Simulation summary

Compound & Space group & Method & Result \\
\hline
Al9BaCa2 & R-3m & r²SCAN & plasma frequency ωp 3.95 eV; root-mean-square Fermi velocity 5.20 ×10⁵ m/s; ρ0 × λ 17.9 ×10⁻¹⁶ Ω m²; minimum plasma frequency 3.86 eV; highest plasma frequency ωp in any direction 4.12 eV; ρ0λ along the best axis 16.5 ×10⁻¹⁶ Ω m² \\
KO4Rb6 & P63mc & r2SCAN+rVV10 & plasma frequency ωp 0.42 eV; root-mean-square Fermi velocity 0.38 ×10⁵ m/s; ρ0 × λ 127 ×10⁻¹⁶ Ω m²; minimum plasma frequency 0.31 eV; highest plasma frequency ωp in any direction 0.46 eV; ρ0λ along the best axis 110 ×10⁻¹⁶ Ω m² \\
Ce2Tc3Cu & C2/m & r²SCAN & plasma frequency ωp 3.39 eV; root-mean-square Fermi velocity 2.79 ×10⁵ m/s; ρ0 × λ 12.9 ×10⁻¹⁶ Ω m²; minimum plasma frequency 2.67 eV; highest plasma frequency ωp in any direction 3.72 eV; ρ0λ along the best axis 11.2 ×10⁻¹⁶ Ω m² \\
Ca2CoN2Rh & Pmmm & r²SCAN & plasma frequency ωp 3.49 eV; root-mean-square Fermi velocity 4.71 ×10⁵ m/s; ρ0 × λ 21.2 ×10⁻¹⁶ Ω m²; minimum plasma frequency 1.37 eV; highest plasma frequency ωp in any direction 5.35 eV; ρ0λ along the best axis 10.6 ×10⁻¹⁶ Ω m² \\
type-II clathrate CsGe17Na2 & - & r²SCAN & plasma frequency ωp 2.46 eV; root-mean-square Fermi velocity 4.59 ×10⁵ m/s; ρ0 × λ 39.8 ×10⁻¹⁶ Ω m² \\
Sr2Ir3Al9 & C2/c & r²SCAN & plasma frequency ωp 3.13 eV; root-mean-square Fermi velocity 4.27 ×10⁵ m/s; ρ0 × λ 23.1 ×10⁻¹⁶ Ω m²; minimum plasma frequency 1.86 eV; highest plasma frequency ωp in any direction 3.73 eV; ρ0λ along the best axis 17.6 ×10⁻¹⁶ Ω m² \\
AuErSn & P63mc & r²SCAN & plasma frequency ωp 1.74 eV; root-mean-square Fermi velocity 4.78 ×10⁵ m/s; ρ0 × λ 97.9 ×10⁻¹⁶ Ω m²; minimum plasma frequency 1.14 eV; highest plasma frequency ωp in any direction 1.97 eV; ρ0λ along the best axis 80.6 ×10⁻¹⁶ Ω m² \\
Gd5Si4 & Pnma & r²SCAN & plasma frequency ωp 1.37 eV; root-mean-square Fermi velocity 2.20 ×10⁵ m/s; ρ0 × λ 63.2 ×10⁻¹⁶ Ω m²; minimum plasma frequency 1.10 eV; highest plasma frequency ωp in any direction 1.58 eV; ρ0λ along the best axis 50.1 ×10⁻¹⁶ Ω m² \\
InIr2NiZn2Zr3 & Amm2 & r²SCAN & plasma frequency ωp 3.09 eV; root-mean-square Fermi velocity 3.32 ×10⁵ m/s; ρ0 × λ 18.9 ×10⁻¹⁶ Ω m²; minimum plasma frequency 2.47 eV; highest plasma frequency ωp in any direction 4.04 eV; ρ0λ along the best axis 12.1 ×10⁻¹⁶ Ω m² \\
BBrCl4La4 & C2/m & r2SCAN+rVV10 & plasma frequency ωp 1.96 eV; root-mean-square Fermi velocity 3.11 ×10⁵ m/s; ρ0 × λ 43.3 ×10⁻¹⁶ Ω m²; minimum plasma frequency 0.74 eV; highest plasma frequency ωp in any direction 3.10 eV; ρ0λ along the best axis 18.2 ×10⁻¹⁶ Ω m² \\
Au2Ba8O & C2/m & r2SCAN+rVV10 & plasma frequency ωp 1.32 eV; root-mean-square Fermi velocity 2.16 ×10⁵ m/s; ρ0 × λ 65.8 ×10⁻¹⁶ Ω m²; minimum plasma frequency 1.21 eV; highest plasma frequency ωp in any direction 1.40 eV; ρ0λ along the best axis 57.0 ×10⁻¹⁶ Ω m² \\
CDy2Fe2Si2 & C2/m & r²SCAN & plasma frequency ωp 1.53 eV; root-mean-square Fermi velocity 2.09 ×10⁵ m/s; ρ0 × λ 48.6 ×10⁻¹⁶ Ω m²; minimum plasma frequency 1.24 eV; highest plasma frequency ωp in any direction 1.71 eV; ρ0λ along the best axis 38.2 ×10⁻¹⁶ Ω m² \\
Ca2GaZn7 & P-4m2 & r²SCAN & plasma frequency ωp 6.33 eV; root-mean-square Fermi velocity 8.32 ×10⁵ m/s; ρ0 × λ 10.6 ×10⁻¹⁶ Ω m²; minimum plasma frequency 5.44 eV; highest plasma frequency ωp in any direction 6.72 eV; ρ0λ along the best axis 9.15 ×10⁻¹⁶ Ω m² \\
InP2S3Sc6 & C2/m & r²SCAN & plasma frequency ωp 3.15 eV; root-mean-square Fermi velocity 4.68 ×10⁵ m/s; ρ0 × λ 24.1 ×10⁻¹⁶ Ω m²; minimum plasma frequency 2.86 eV; highest plasma frequency ωp in any direction 3.32 eV; ρ0λ along the best axis 21.7 ×10⁻¹⁶ Ω m² \\
Au2Cu8Si & C2/m & r²SCAN & plasma frequency ωp 6.67 eV; root-mean-square Fermi velocity 8.47 ×10⁵ m/s; ρ0 × λ 9.81 ×10⁻¹⁶ Ω m²; minimum plasma frequency 6.43 eV; highest plasma frequency ωp in any direction 7.03 eV; ρ0λ along the best axis 9.05 ×10⁻¹⁶ Ω m² \\
AgBi3 & Imm2 & r2SCAN+rVV10 & plasma frequency ωp 5.93 eV; root-mean-square Fermi velocity 9.45 ×10⁵ m/s; ρ0 × λ 14.1 ×10⁻¹⁶ Ω m²; minimum plasma frequency 4.88 eV; highest plasma frequency ωp in any direction 7.05 eV; ρ0λ along the best axis 10.3 ×10⁻¹⁶ Ω m² \\